Crystal, Symmetry, Case, Theory, Remark, Result
Zr2V3Ru, R-3m, -, r²SCAN, -, absorption cross section per unit volume of a small sphere in water from 400 to 700 nm 11 μm²/μm³; absorption cross section per unit volume of a small sphere in water from 700 to 1350 nm 2.8 μm²/μm³
FeH7Na3, "P42/mnm, No. 136", 57Fe Mössbauer spectrum, r²SCAN, -, Fe Mössbauer isomer shift with respect to α-iron -0.10 mm/s; nuclear quadrupole splitting of Fe -1.17 mm/s; principal component of the electric field gradient at the iron site -6.97 ×10²¹ V/m²; ηQ(Fe) 0.23
CN4Sc5, "I4/m, No. 87", -, r²SCAN, -, elastic constant C16 -2.8 GPa
RbCu(SeO4)2, C2/m, -, r²SCAN shifted to the HSE06 gap, -, "n (λ = 589 nm, E at 21° to c) 1.73; principal refractive index at 589 nm (48° from a) 2.44; RI at 589 nm (along b) 2.52"
Br5InRb2, "I4mm, No. 107", -, r²SCAN+rVV10, -, magnitude of the In quadrupole coupling constant 77.3 MHz; maximum indium nuclear quadrupole resonance (NQR) frequency 12.9 MHz
Au2Sc3Zn7, "R-3m, No. 166", -, r²SCAN, -, optical reflectivity R at 450 nm 43 %; optical reflectivity R at 550 nm 44 %; optical reflectivity R at 633 nm 55 %; optical reflectivity R at 650 nm 59 %
BaO7Pb2Ti2, "R32, No. 155", -, r²SCAN, -, per-atom electron population of the occupied Ba(5p) states 5.9; normalized first moment of the occupied Ba 5p projected density of states about the VBM -10.46 eV; per-atom electron population of the occupied Pb(6s) states 1.7; normalized first moment of the occupied Pb 6s projected density of states about the VBM -5.38 eV; per-atom electron population of the occupied Pb(6p) states 1.1; normalized first moment of the occupied Pb 6p projected density of states about the VBM -2.37 eV
Ba8Cl4P3Rh, "R-3m, No. 166", -, r²SCAN+rVV10, -, Ba–Rh nearest-neighbor distance 3.09 angstrom; Ba–P nearest-neighbor distance 3.15 angstrom; Ba–Cl nearest-neighbor distance 3.34 angstrom
Mo4Nb2TaW2, "C2/m, No. 12", -, r²SCAN, "metallic, and in good metals electrons carry most of the heat", bulk modulus divided by modulus of rigidity 2.40; longitudinal sound velocity vL 5.57 km/s; speed of sound (transverse waves) 2.89 km/s; mean acoustic wave velocity 3.23 km/s; T_Debye 379 K; minimum lattice contribution to the thermal conductivity 0.98 W m⁻¹ K⁻¹
CInSc2Ti, "P4/mmm, No. 123", -, r²SCAN, -, Sc 3d contribution to N(EF) in states per eV per Sc atom 0.41; Ti 3d contribution to N(EF) in states per eV per Ti atom 1.14; In 5s contribution to N(EF) in states per eV per In atom 0.002; In 5p contribution to N(EF) in states per eV per In atom 0.019; C 2p contribution to N(EF) in states per eV per C atom 0.042
Cr2InNa3S6, "C2/m, No. 12", -, HSE, -, calculated minimum vertical gap between the valence and conduction bands 2.87 eV
AuF6Rb, "R-3, No. 148", -, r²SCAN shifted to the HSE06 gap, -, "threshold energy for direct absorption of 1 per micrometer 4.61 eV; calculated blueshift of the absorption onset from the bandgap 0.09 eV; threshold energy for direct absorption of 10 per micrometer 5.82 eV; direct optical absorption coefficient α at λ = 589 nm 0.00 per μm; ideal solar cell efficiency η (thickness L = 0.5 μm, direct absorption) 0.0 %"
CsScSe2, "R-3m, No. 166", -, r²SCAN+rVV10, -, m*_DOS (electrons) 1.4 m_e; effective conduction band density of states (300 K) 4.2e+19 cm^-3; energy distance from the lowest conduction band to the next 1.45 eV; mh* 0.62 m_e; mh* (DOS) 1.4 m_e; effective valence band density of states (300 K) 4.1e+19 cm^-3
PdPt2Sr2, "Immm, No. 71", -, r²SCAN, -, formation energy -0.84 eV per atom
Rb, "I4/mmm, No. 139", -, r²SCAN, -, Rb–Rb nearest-neighbor distance 4.97 angstrom
Cs2ReOCl5, I4mm, -, r²SCAN+rVV10, -, calculated spin-orbit-corrected direct band-gap energy 0.91 eV
K3Ag3CdBr8, R-3m, -, r²SCAN+rVV10, -, Cd–Br nearest-neighbor distance 2.81 angstrom; Ag–Br nearest-neighbor distance 2.89 angstrom; K–Br nearest-neighbor distance 3.21 angstrom
Na3Tl4AgCl8, R-3m, -, r²SCAN+rVV10, -, volume per atom 26.1 A^3/atom
AtBiCdO2, "P21/m, No. 11", -, r²SCAN+rVV10, -, ⟨V_Bader⟩(Bi) 21.1 Å3; ⟨V_Bader⟩(Cd) 17.3 Å3; ⟨V_Bader⟩(O) 14.3 Å3; ⟨V_Bader⟩(At) 46.1 Å3
Ti5Te, P-62m, -, r²SCAN, -, total magnetic moment per atom 0.02 Bohr magnetons per atom
Bi2FeZr5, "Pbam, No. 55", -, r²SCAN, -, θCW 39 K
MnTaO5, Pnma, -, r²SCAN+U, -, magnitude of the Ta quadrupole coupling constant 305 MHz; maximum tantalum nuclear quadrupole resonance (NQR) frequency 60.6 MHz
Cu3Ga4MgY2, "P-4m2, No. 115", -, r²SCAN, -, energy width ΔE of the hyperbolic window 0.00 eV; mean imaginary part of the interband dielectric function from 800 to 2500 nm 29
YPd3, P63/mmc, -, r²SCAN, -, interband ε2 at 0.5 eV 35; interband ε2 at 0.75 eV 25; interband ε2 at 1 eV 22; interband ε2 at 1.25 eV 20; interband ε2 at 1.5 eV 16; interband ε2 at 2 eV 16
Ti3Fe4Ge2Si2, Immm, -, r²SCAN, -, Fe–Si nearest-neighbor distance 2.30 angstrom; Fe–Ge nearest-neighbor distance 2.36 angstrom; Ti–Si nearest-neighbor distance 2.66 angstrom; Ti–Ge nearest-neighbor distance 2.71 angstrom
BaGe4Pd6, "P-6m2, No. 187", -, r²SCAN, -, modulus of rigidity 37.1 GPa; Young's modulus of elasticity 101 GPa; transverse contraction ratio 0.37; ρ 9.30 g cm⁻³; incompressibility K 128 GPa; universal elastic anisotropy (AU) 0.06
Cu10InLa, "Pmmm, No. 47", -, r²SCAN, -, L* 83; a* 4; b* value 5; chroma in the CIE L*a*b* colour space 6
Br6InKSr, "P-31c, No. 163", -, r²SCAN+rVV10, -, principal component of the electric field gradient at the bromine site 23.7 ×10²¹ V/m²; ηQ(Br) 0.40; magnitude of the Br quadrupole coupling constant 177 MHz; maximum bromine nuclear quadrupole resonance (NQR) frequency 90.9 MHz
PbSe4Yb2, "Pnma, No. 62", -, r²SCAN+rVV10, -, electronic density of states N(EF) with SO coupling 0.84 per eV per atom
Ca8CuPd2, "Cm, No. 8", -, r²SCAN, -, magnitude of the Cu quadrupole coupling constant 6.88 MHz; maximum copper nuclear quadrupole resonance (NQR) frequency 3.92 MHz
Cl2F4NaSb, "P42/m, No. 84", -, r²SCAN, -, energy above the convex hull 14 meV per atom; cohesive energy Ec 3.42 eV per atom; ρ 3.02 g cm⁻³; formation energy per atom including spin-orbit coupling -2.200 eV per atom
NiPd3Ga2, Ibam, -, r²SCAN, -, ε′(633 nm) -3.0; ε2 at 633 nm 18